First-principles data

Q: What does r2SCAN+rVV10 with HSE06 band edges give for Sr_B in h-boron nitride?
A: The (+/0) charge transition level above the VBM is 1.56 eV, the (+/0) charge transition level below the CBM is 3.96 eV, the (0/-) charge transition level above the VBM is 2.58 eV and the (0/-) charge transition level below the CBM is 2.94 eV.

Task: estimate the HSE06 result for Mg_Li in Li2PtI6O18 [#143] (at (0, 0, 0), Wyckoff 1a).
Answer: (+/0) charge transition level above the VBM 2.39 eV, (+/0) charge transition level below the CBM 1.15 eV, (0/-) charge transition level above the VBM 2.63 eV and (0/-) charge transition level below the CBM 0.91 eV

Q: What does r2SCAN+rVV10 with HSE06 band edges give for Li_Ca in AgAcCaTe3 [#11]?
A: The (0/-) charge transition level above the VBM is 0.04 eV and the (0/-) charge transition level below the CBM is 1.44 eV.

Q: What does HSE06 give for Al on Mg's site in columbite-type MgV2O6 [Pbcn] (remark: further charges may be stable)?
A: The (+/0) charge transition level above the VBM is 2.42 eV and the (+/0) charge transition level below the CBM is 1.14 eV.

Task: estimate the HSE06 result for Zr on Er's site in ErMoO4Cl [C2/m] (remark: further charges may be stable; 4f levels left out).
Answer: (+/0) charge transition level above the VBM 2.91 eV and (+/0) charge transition level below the CBM 0.85 eV

Q: What does r2SCAN with HSE06 band edges give for Co_Sn in Sn2BaO3 [#15] (remark: further charges may be stable)?
A: The (0/-) charge transition level above the VBM is 1.43 eV and the (0/-) charge transition level below the CBM is 0.29 eV.

Q: What does DD-RSH-CAM give for N on Se's site in Bi3InSn2Se8 [C2/m] (site 4i at 0.34 0 0.32)?
A: The (0/-) charge transition level above the VBM is 0.00 eV and the (0/-) charge transition level below the CBM is 0.60 eV.

Q: What does HSE06 give for Li on Ca's site in orthorhombic Ca2Si [Pnma] (site 4c at 0.15 0.25 0.58)?
A: The (0/-) charge transition level above the VBM is 0.01 eV and the (0/-) charge transition level below the CBM is 0.70 eV.